First-principles data

clean GaN(0001)-2×2 with Ga adatoms, strained by −3.0% in its plane, neutral Al atom on Ga's site, lateral cell area of 0.99 nm² / ωB97M-V//r²SCAN+rVV10 (remark: r2SCAN+rVV10 missed its lab check) / segregation energy from the fifth atomic layer to an adatom's place (negative if favourable): 2.41 eV / segregation energy from the fifth atomic layer to the top atomic layer (a site that bears an adatom) (negative if favourable): 0.62 eV / segregation energy from the fifth atomic layer to the top atomic layer (a threefold site) (negative if favourable): 0.35 eV / relative energy of the impurity in the third vs. the fifth atomic layer (negative if the third is more stable): -0.09 eV